Calculated properties

compound	space group	method	result
CaMn$_2$TiO$_6$	R3	PBE	volumetric mass density 4.41 g/cm³; energy above the lowest-energy combination of other phases 50 meV atom⁻¹; cohesion energy 5.73 eV per atom
HfTiN2Cl2	P2/m	DD-r2SCANH with spin-orbit coupling	theoretical bandgap 2.48 eV